Simulation summary

| crystal | space group | case | functional | remark | result | measured |
|---|---|---|---|---|---|---|
| TiZr2 | P63/mmc | - | DFT-r2SCAN | - | average DOS within approximately ±0.4 eV of the Fermi level 1.269 states/eV per atom; near-EF spin polarization -8.92 %; highest spin magnetic moment among all atomic sites 1.201 μ_B | - |
| WInO3 | Pm-3m | +1.5% [001] uniaxial strain, lateral dimensions fixed | DFT-PBEsol | - | lowest Γ-point phonon frequency excluding acoustic modes (imaginary reported as negative) 93.74 cm^-1 | - |
| GaIn3N4 | Cc | - | SCAN | doubtful: it includes the strain energy of another functional's geometry | E − E(Cm order, 42% unlike pairs) -8.110 meV atom⁻¹ | - |
| IrOS | P3m1 | - | rev-vdW-DF2 | - | calculated density 9.241 g cm⁻³; ⟨dNN⟩ 2.196 Å; lattice parameter a 3.329 Å; c-axis length 4.499 Å; average distance from the Ir site to its 6 nearest neighbors 2.218 Å | - |
| matlockite-type SrFCl | P4/nmm | - | PW91 | - | electron effective mass m* 0.57 m₀ | - |
| GeS2 | Ibam | - | r²SCAN+D3(BJ) | - | calculated density 2.930 g cm⁻³; ⟨dNN⟩ 2.227 Å; lattice parameter a 5.939 Å; b 8.915 Å; c-axis length 5.855 Å; average distance from the Ge site to its 4 nearest neighbors 2.227 Å | GeS2 (orthorhombic, Fdd2): density 2.94 g/cm³ (single crystal) |
| LaMg4NaSb4 | P2/m | - | PBEsol+D3(BJ) | doubtful: it includes the strain energy of another functional's geometry | formation energy from the elements -0.59 eV atom⁻¹ | - |
| GaInAs2 | P3m1 | - | DFT-PBEsol | - | formation energy from the elements -0.21 eV atom⁻¹ | - |